- gaseous AlC8H20NO, the monomer of Al2(C6H14NO)2(Me)4 (C6H14NO has SMILES CC(C)N([O-])C(C)C), from the crystal with space group P-1, 1 formula unit per primitive cell: rev-vdW-DF2 permanent electric dipole moment (μ) 2.81 D, harmonic frequency of the softest vibrational mode 40 cm⁻¹